C7H12N2O2 in P-1
functional: r2SCAN+rVV10
hole mass (along [1−1−1]): 1.1 m_e
hole mass (at 18° from [01−1]): 3.7 m_e
hole mass (at 26° from the normal to the bc plane): 46 m_e

C18H16N2O4 in P-1
functional: r2SCAN+rVV10
electron effective mass: 3.80 electron masses

ZrVRh6 in P4/mmm
functional: DFT-r2SCAN
interband ε2 (3 eV): 24
interband ε2 (5 eV): 8.6

RbSmO2 in R-3m
functional: DFT-r2SCAN
shear modulus: 46.9 GPa
Young's modulus: 118 GPa
Poisson ratio: 0.26
density: 6.12 g/cm³
hydrostatic bulk modulus: 80.8 GPa
universal anisotropy index: 0.78

Ti3AuN in Cmcm
functional: DFT-r2SCAN
absorption of a small sphere in water (400 to 700 nm): 16 μm²/μm³
absorption of a small sphere in water (700 to 1350 nm): 4.6 μm²/μm³

BaIn2As2O7 in R32
functional: DFT-r2SCAN
volume: 20.1 Å³ per atom

MgPd4Ag3 in I4/mmm
functional: DFT-r2SCAN
interband ε2 (0.5 eV): 75
interband ε2 (0.75 eV): 39
interband ε2 (1 eV): 21
interband ε2 (1.25 eV): 16
interband ε2 (1.5 eV): 15
interband ε2 (2 eV): 16

CsAuSiS3 in C2/m
functional: r2SCAN+rVV10
mean Bader charge (Cs): 0.84 e
mean Bader charge (Au): 0.03 e
mean Bader charge (Si): 2.68 e
mean Bader charge (S): -1.18 e